* InS (P-6m2), sheet, 2 layers: LDA electron affinity 5.1 eV
* (10-10)-oriented AlN surface, 8.1 Å slab: PBEsol electron affinity 3.2 eV; vs experiment: AlN (P63mc): electron affinity = 1.9 eV
* (001)-oriented Ga2Ge2O7 surface (C2/c), 9.3 Å slab: PBE electron affinity 4.6 eV
* (001)-oriented rutile-type SiO2 surface, 8.0 Å slab: PBEsol0 electron affinity 3.1 eV; vs experiment: SiO2 (amorphous): electron affinity = 0.9 eV (300 K, approximate)
* Sn2ZnO3, sheet: PBE electron affinity 2.9 eV
* InTe (P63/mmc), sheet, 1 layer: HSE06 electron affinity 3.5 eV
* (010)-oriented ferroelectric NaNO2 surface, 11.0 Å slab: r²SCAN electron affinity 4.2 eV
* InGa2Se3, isolated sheet: LDA (remark: doubtful) electron affinity 4.4 eV
* (11-20)-oriented In2AlP2As surface (P3m1), 4.2 Å slab: RPBE electron affinity 3.3 eV
* SnO (Pmn21), sheet, 2 layers: r2SCAN+rVV10 electron affinity 3.2 eV; vs experiment: SnO (P4/nmm): electron affinity = 3.8 eV (printed film about 4 nm thick, UPS)
* (010)-oriented CdSbS2Br surface (C2/m), 5.9 Å slab: r2SCAN+D3(BJ) electron affinity 4.7 eV
* HfTiO4 (P21212), (010) surface, 5.1 Å film: PBEsol electron affinity 3.8 eV
* (0001)-oriented alpha-Ga2O3 surface (R-3c), 6.7 Å slab: BLYP electron affinity 3.8 eV; vs experiment: Ga2O3 (C2/m): electron affinity = 4 eV
* 1T-PtSe2 (P-3m1), isolated sheet, 2-layer stack: r²SCAN electron affinity 4.7 eV
* (100)-oriented Ga2Al3P2As3 surface (Imm2), 7.9 Å slab: PBE+D3 electron affinity 4.1 eV
* WMoO6 (Pm), sheet, 1 layer: rev-vdW-DF2 (remark: doubtful) electron affinity 7.1 eV
* SnS2 (I-42d), (110) surface, 10.2 Å film: PBEsol electron affinity 5.0 eV; vs experiment: SnS2 (P-3m1): electron affinity = 4.24 eV
* Si2Ge2H, isolated sheet, Br-terminated in place of the outermost H: HSE06@PBE electron affinity 4.6 eV
* B3NP2 (Imm2), (100) surface, 9.0 Å film: r²SCAN electron affinity 4.5 eV
* (100)-oriented monoclinic AlGaO3 surface, 5.9 Å slab: PBEsol electron affinity 4.0 eV
* (110)-oriented CaBrCl surface (P2/m), 10.6 Å slab: PBEsol electron affinity 2.3 eV
* WMo2S6 (Cm), isolated sheet, 2-layer stack: LDA (remark: doubtful) electron affinity 4.4 eV
* thortveitite (Sc2Si2O7) (C2/m), (110) surface, 10.3 Å film: PBE electron affinity 3.1 eV
* (111)-oriented Cs2TeCl6 surface (Fm-3m), 17.4 Å slab: LDA electron affinity 3.9 eV
* Pt2TeSSe2, isolated sheet: PBEsol (remark: doubtful) electron affinity 4.2 eV
* (11-20)-oriented PbSnSSe surface (R3m), 10.5 Å slab: rVV10 electron affinity 4.0 eV
* (11-20)-oriented ZnSnCTe surface (R3m), 7.6 Å slab: PBEsol electron affinity 4.4 eV
* AlCl3, Se incorporated on the Cl sublattice in a sheet, doped with 4.17% selenium, biaxially strained in-plane by +1%: LDA electron affinity 6.3 eV
* (100)-oriented NbNO surface (I41md), 5.9 Å slab: PBE electron affinity 4.9 eV
* (100)-oriented Ga5P2As3 surface (Imm2), 5.9 Å slab: PBE electron affinity 4.8 eV
* (010)-oriented AlBN2 surface (Cm), 6.8 Å slab: HSE06@PBE electron affinity 2.4 eV
* (110)-oriented TiTaO4 surface (I41md), 9.5 Å slab: PBEsol electron affinity 4.5 eV